Computed values

RuPtAgAl3 (Amm2, orthorhombic) (cell parameters taken from RuPtCuAl3) was studied in HSE, where its density of states within about 0.2 eV of the Fermi level equals 0.355 states/eV per atom.

Within PET-OMat-S (machine-learned potential), Nb6IrPd (I4/mmm, tetragonal) is found to have a bulk modulus of 190 GPa.

Within r²SCAN-L, ScAlN2 (P2/m) is found to have a volume of 9.9 Å³/atom.

KMg2Cd2Bi3 (R-3m, rhombohedral) was studied in GGA-PBEsol, where its lowest optical phonon at the zone centre (negative if imaginary) equals 25.28 cm⁻¹.

ZrTiN2 (Pmmn, orthorhombic) was studied in optB88-vdW (remark: doubtful: it includes the strain energy of another functional's geometry), where its formation energy equals -2.14 eV/atom.

Ge5Si3 (Pm, monoclinic) (ε_biax = +2.4% in the (001) plane) was studied in MACE-MPA-0 (machine-learned potential), where its lowest optical phonon at the zone centre (negative if imaginary) equals 79.03 cm⁻¹.

Within SCAN+rVV10, ZnGa2Se3S (Cm, monoclinic) (remark: doubtful: it includes the strain energy of another functional's geometry) is found to have an energy of mixing from ZnGa2Se4 and ZnGa2S4 in the I-42m structure of 5.361 meV/atom.

Sr3PbS4 (P4/mmm, tetragonal) was studied in HSE, where its mean electron effective mass equals 0.22 m_e.

Within r²SCAN+D3(BJ)-ATM+SOC, BaMgIn3 (I-4m2, tetragonal) is found to have a volume of 29.0 Å³/atom.

Within Stillinger-Weber (force field), Hg2Zn3CdSe6 (P1, triclinic) is found to have a bulk modulus of 59 GPa.

Within GGA-PBEsol, Sr4PBiO (I4mm) is found to have an elastic constant C33 of 78.06 GPa, an elastic constant C44 of 25.31 GPa, a Poisson's ratio (Hill average) of 0.235, a longitudinal speed of sound in a polycrystal of 4.040 km/s, a transverse speed of sound in a polycrystal of 2.377 km/s and an elastic Debye temperature of 256.6 K.

Within r²SCAN, W3TaGeSi7 (P4mm, tetragonal) is found to have a formation energy of -0.28 eV/atom.

Within HSE, LuAlO3 (R-3c, rhombohedral) is found to have a calculated band gap of 6.95 eV.

Within GGA-PBEsol, Fe4Ga3Ge (P4/mmm, tetragonal) is found to have an elastic constant C13 of 154.4 GPa, an elastic constant C33 of 285.2 GPa, an elastic constant C44 of 115.6 GPa, a largest spin moment on one atom of 0.727 μB, a Poisson's ratio (Hill average) of 0.297 and a longitudinal speed of sound in a polycrystal of 5.993 km/s.

Ti4PAsBi2 (P2/m) was studied in HSE, where its density of states within about 0.2 eV of the Fermi level equals 0.439 states/eV per atom.

SnGe2As3 (Cm) was studied in rVV10, where its formation energy equals -0.03 eV/atom.

Within HSE, NaAlS2 (P-4m2, tetragonal) is found to have a formation energy of -1.27 eV/atom.

Within r²SCAN+SOC, Ga3BN3As (P3m1) is found to have a formation energy of -0.48 eV/atom.

Within GGA-PBEsol, Ti3VC2P2 (P3m1, trigonal) (remark: without LO-TO splitting) is found to have a highest zone-center phonon frequency of 612 cm-1.

Mg2ZnS3 (Cc, monoclinic) was studied in HSE (remark: without LO-TO splitting), where its highest zone-center phonon frequency equals 353 cm-1.

TiAg (Pmma, orthorhombic) was studied in LAK, where its density of states within about 0.2 eV of the Fermi level equals 0.709 states/eV per atom, its mean Fermi velocity equals 3.986 10⁵ m/s, its spin polarisation near the Fermi level equals -3.08 % and its largest spin moment on one atom equals 1.001 μB.

Within SevenNet-l3i5 (machine-learned potential), La2Ni2SiAs (P-6m2, hexagonal) (remark: without LO-TO splitting) is found to have a highest zone-center phonon frequency of 259 cm-1.

Within rigid-ion Morse (force field), Mg2ZnO3 (Immm, orthorhombic) (+2.4% shear, axes [010] and [100]) is found to have an energy relative to the unstrained cell of 1.868 meV/atom and a shear stress of 2.662 GPa.

Al2PBi (I-42d) (+3% uniaxial strain along [001]) was studied in DSH, where its calculated band gap equals 1.59 eV.